Calculated properties

Compound & Space group & Case & expt. & Method & Remark & Specific surface energy [J m⁻²] \\
\hline
LiCrSe2 & R-3m, No. 166 & (11-20) facet, 14.6 Å film & - & HSE06 hybrid DFT & doubtful: it includes the strain energy of another functional's geometry & 0.8 \\
BaZnGa & P63/mmc & (11-20) surface, 8.7 Å film & - & HSE06 hybrid DFT & doubtful: it includes the strain energy of another functional's geometry & 0.7 \\
Ta4AlSi & I422, No. 97 & (100) facet, 6.2 Å film & - & DFT-LDA & doubtful: it includes the strain energy of another functional's geometry & 3.3 \\
InAs & P42/mnm, No. 136 & (001) facet, 6.5 Å film & InAs (F-43m): surface energy = 0.43 J/m² (single crystal, (110) face, indentation) & MACE-MPA-0 (machine-learned potential) & - & 0.5 \\